free-standing TiO₂ in the rutile structure (P42/mnm, (100) slab, thickness = 6 cation layers), cell: 2×2, cell area: 54 Å², HF uptake: 5 per face per cell / r²SCAN+rVV10 (remark: not checked against measurements; some molecules are loosely bound and turn easily; sensitive to the arrangement of H; the k-mesh can miss a band edge) / mean electron affinity χ of the two faces, referenced to the bulk conduction band minimum: 4.96 eV